Simulation summary

Crystal, Space group, System, Method, Remark, Result
Co3Pt4Cu5, P3m1, -, SevenNet-0 (machine-learned potential), -, elastic stiffness coefficient c44 19.22 GPa; Poisson's ratio from the Hill-averaged bulk and shear moduli 0.390; polycrystalline P-wave velocity 3.977 km/s; isotropic aggregate V_S 1.690 km/s; Debye temperature derived from elastic moduli 240.3 K
Ti2CrPt9, P4/mmm, -, MACE-MPA-0 (machine-learned potential), -, elastic stiffness coefficient c44 122.9 GPa; Poisson's ratio from the Hill-averaged bulk and shear moduli 0.309; polycrystalline P-wave velocity 4.738 km/s; isotropic aggregate V_S 2.493 km/s; Debye temperature derived from elastic moduli 334.2 K
Mg4Au3In, P4/mmm, -, PET-OMat-S (machine-learned potential), -, elastic stiffness coefficient c44 41.42 GPa; Poisson's ratio from the Hill-averaged bulk and shear moduli 0.343; polycrystalline P-wave velocity 3.404 km/s; isotropic aggregate V_S 1.662 km/s; Debye temperature derived from elastic moduli 208.1 K
CrFe2Ni5, I4/mmm, -, SevenNet-0 (machine-learned potential), -, elastic stiffness coefficient c44 88.86 GPa; Poisson's ratio from the Hill-averaged bulk and shear moduli 0.334; polycrystalline P-wave velocity 5.241 km/s; isotropic aggregate V_S 2.615 km/s; Debye temperature derived from elastic moduli 391.4 K
MgZrZn, P4/nmm, -, GGA-PBEsol, -, elastic stiffness coefficient c44 56.51 GPa
HgZn3Se3Te, P3m1, -, GGA-PBEsol, -, elastic stiffness coefficient c44 17.00 GPa; Poisson's ratio from the Hill-averaged bulk and shear moduli 0.334; polycrystalline P-wave velocity 3.625 km/s; isotropic aggregate V_S 1.809 km/s; Debye temperature derived from elastic moduli 206.2 K
Mg2GeTe4, I-42m, -, SevenNet-l3i5+D3(BJ) (machine-learned potential), doubtful: it relaxed to a cell whose proportions differ from the given one's by over 8%, elastic stiffness coefficient c44 16.52 GPa; Poisson's ratio from the Hill-averaged bulk and shear moduli 0.344; polycrystalline P-wave velocity 2.837 km/s; isotropic aggregate V_S 1.384 km/s; Debye temperature derived from elastic moduli 144.1 K
MoIr3Pt4, I4/mmm, -, PET-OMat-S (machine-learned potential), -, elastic stiffness coefficient c44 157.8 GPa; Poisson's ratio from the Hill-averaged bulk and shear moduli 0.315; polycrystalline P-wave velocity 4.684 km/s; isotropic aggregate V_S 2.436 km/s; Debye temperature derived from elastic moduli 328.0 K
FrKNaSb, P-3m1, -, PET-MAD-S 1.6+D3(BJ) (machine-learned potential), -, elastic stiffness coefficient c44 8.47 GPa; Poisson's ratio from the Hill-averaged bulk and shear moduli 0.165; polycrystalline P-wave velocity 2.470 km/s; isotropic aggregate V_S 1.564 km/s; Debye temperature derived from elastic moduli 147.0 K
BaIrCu2, R-3m, on the lattice of BaNiCu2, PET-OMat-S (machine-learned potential), -, elastic stiffness coefficient c44 8.84 GPa; Poisson's ratio from the Hill-averaged bulk and shear moduli 0.367
Sr2AuPd3Ga4, P-4m2, -, PET-OMat-S (machine-learned potential), -, elastic stiffness coefficient c44 22.73 GPa; Poisson's ratio from the Hill-averaged bulk and shear moduli 0.402; polycrystalline P-wave velocity 3.482 km/s; isotropic aggregate V_S 1.412 km/s; Debye temperature derived from elastic moduli 172.5 K
Y2CoNi4Sn3, P-4m2, -, PET-OMat-S (machine-learned potential), -, elastic stiffness coefficient c44 12.54 GPa; Poisson's ratio from the Hill-averaged bulk and shear moduli 0.435; polycrystalline P-wave velocity 3.958 km/s; isotropic aggregate V_S 1.345 km/s; Debye temperature derived from elastic moduli 173.3 K
FeCo3Pt3, R3m, -, EAM (force field), -, elastic stiffness coefficient c44 53.37 GPa; Poisson's ratio from the Hill-averaged bulk and shear moduli 0.369; polycrystalline P-wave velocity 4.308 km/s; isotropic aggregate V_S 1.962 km/s; Debye temperature derived from elastic moduli 282.4 K
ZrTi2Mo, P4/mmm, -, EAM (force field), doubtful: it relaxed to a cell whose proportions differ from the given one's by over 8%, elastic stiffness coefficient c44 86.56 GPa; Poisson's ratio from the Hill-averaged bulk and shear moduli 0.340; polycrystalline P-wave velocity 5.724 km/s; isotropic aggregate V_S 2.820 km/s; Debye temperature derived from elastic moduli 361.0 K
Pd2Ge3, P63/mmc, -, PET-OMat-S (machine-learned potential), -, elastic stiffness coefficient c44 28.70 GPa; Poisson's ratio from the Hill-averaged bulk and shear moduli 0.382; polycrystalline P-wave velocity 4.057 km/s; isotropic aggregate V_S 1.771 km/s; Debye temperature derived from elastic moduli 226.1 K
TlMgBiI6, P312, -, MACE-MPA-0 (machine-learned potential), -, elastic stiffness coefficient c44 4.10 GPa; Poisson's ratio from the Hill-averaged bulk and shear moduli 0.319; polycrystalline P-wave velocity 1.905 km/s; isotropic aggregate V_S 0.982 km/s; Debye temperature derived from elastic moduli 91.04 K
anti-ReO3-type trisodium nitride, -, -, WC, -, elastic stiffness coefficient c44 7.19 GPa; Poisson's ratio from the Hill-averaged bulk and shear moduli 0.281; polycrystalline P-wave velocity 5.627 km/s; isotropic aggregate V_S 3.107 km/s; Debye temperature derived from elastic moduli 347.3 K
CsNa2VSe4, I-42m, -, PET-MAD-S 1.6+D3(BJ) (machine-learned potential), -, elastic stiffness coefficient c44 4.75 GPa; Poisson's ratio from the Hill-averaged bulk and shear moduli 0.343; polycrystalline P-wave velocity 2.989 km/s; isotropic aggregate V_S 1.461 km/s; Debye temperature derived from elastic moduli 155.9 K
V2FeGaN, P4/mmm, -, GGA-PBEsol, doubtful: the cell is unstable against strain in DFT, elastic stiffness coefficient c44 103.7 GPa; Poisson's ratio from the Hill-averaged bulk and shear moduli 0.308; polycrystalline P-wave velocity 7.058 km/s; isotropic aggregate V_S 3.718 km/s; Debye temperature derived from elastic moduli 552.1 K
Ni10CuPd, P-6m2, -, MACE-MPA-0 (machine-learned potential), -, elastic stiffness coefficient c44 61.98 GPa; Poisson's ratio from the Hill-averaged bulk and shear moduli 0.321; polycrystalline P-wave velocity 5.629 km/s; isotropic aggregate V_S 2.887 km/s; Debye temperature derived from elastic moduli 426.9 K
GdInSe2, R-3m, -, MACE-MPA-0 (machine-learned potential), -, elastic stiffness coefficient c44 19.22 GPa; Poisson's ratio from the Hill-averaged bulk and shear moduli 0.230; polycrystalline P-wave velocity 3.115 km/s; isotropic aggregate V_S 1.845 km/s; Debye temperature derived from elastic moduli 196.1 K
ordered In0.5Ga0.5As0.25Sb0.75, R-3m, -, SevenNet-0 (machine-learned potential), -, elastic stiffness coefficient c44 24.55 GPa; Poisson's ratio from the Hill-averaged bulk and shear moduli 0.349; polycrystalline P-wave velocity 3.298 km/s; isotropic aggregate V_S 1.587 km/s; Debye temperature derived from elastic moduli 180.9 K
Mg2NaAlTe4, I-42m, -, MACE-MPA-0 (machine-learned potential), -, elastic stiffness coefficient c44 14.84 GPa; Poisson's ratio from the Hill-averaged bulk and shear moduli 0.342; polycrystalline P-wave velocity 3.343 km/s; isotropic aggregate V_S 1.637 km/s; Debye temperature derived from elastic moduli 167.6 K
Hg5ZnS3Se3, P3m1, -, Stillinger-Weber (force field), -, elastic stiffness coefficient c44 20.93 GPa; Poisson's ratio from the Hill-averaged bulk and shear moduli 0.335; polycrystalline P-wave velocity 3.543 km/s; isotropic aggregate V_S 1.765 km/s; Debye temperature derived from elastic moduli 199.9 K
CrFe2ZnN, P4/mmm, -, GGA-PBEsol, -, elastic stiffness coefficient c44 111.2 GPa; maximum atom-resolved spin moment 1.018 Bohr magnetons; isotropic aggregate V_S 4.090 km/s; Debye temperature derived from elastic moduli 620.1 K
ScCuS2, R-3m, -, SevenNet-0 (machine-learned potential), -, elastic stiffness coefficient c44 2.36 GPa; Poisson's ratio from the Hill-averaged bulk and shear moduli 0.398
MnFeCo4Ga2, P4/mmm, -, GGA-PBEsol, -, elastic stiffness coefficient c44 154.9 GPa; Poisson's ratio from the Hill-averaged bulk and shear moduli 0.310; polycrystalline P-wave velocity 6.190 km/s; isotropic aggregate V_S 3.248 km/s; Debye temperature derived from elastic moduli 483.7 K
Ta2Mn3Al, P4/mmm, -, PET-OMat-S (machine-learned potential), -, elastic stiffness coefficient c44 81.36 GPa; Poisson's ratio from the Hill-averaged bulk and shear moduli 0.289; polycrystalline P-wave velocity 5.240 km/s; isotropic aggregate V_S 2.856 km/s; Debye temperature derived from elastic moduli 395.1 K
CdTiBr6, R-3, -, PET-OMAD-S (machine-learned potential), -, elastic stiffness coefficient c44 15.19 GPa; Poisson's ratio from the Hill-averaged bulk and shear moduli 0.256; polycrystalline P-wave velocity 2.993 km/s; isotropic aggregate V_S 1.713 km/s; Debye temperature derived from elastic moduli 188.3 K
Pt3Ni5, I-4m2, -, MACE-MPA-0 (machine-learned potential), -, elastic stiffness coefficient c44 110.3 GPa; Poisson's ratio from the Hill-averaged bulk and shear moduli 0.329; polycrystalline P-wave velocity 4.829 km/s; isotropic aggregate V_S 2.440 km/s; Debye temperature derived from elastic moduli 347.6 K
AlV4Mo5, P4/mmm, -, PET-OMAD-S (machine-learned potential), -, elastic stiffness coefficient c44 36.87 GPa; Poisson's ratio from the Hill-averaged bulk and shear moduli 0.392; polycrystalline P-wave velocity 5.646 km/s; isotropic aggregate V_S 2.383 km/s; Debye temperature derived from elastic moduli 331.2 K
CaFe2C2, I4/mmm, -, PET-OMat-S (machine-learned potential), -, elastic stiffness coefficient c44 28.89 GPa; Poisson's ratio from the Hill-averaged bulk and shear moduli 0.253; polycrystalline P-wave velocity 6.388 km/s; isotropic aggregate V_S 3.671 km/s; Debye temperature derived from elastic moduli 532.6 K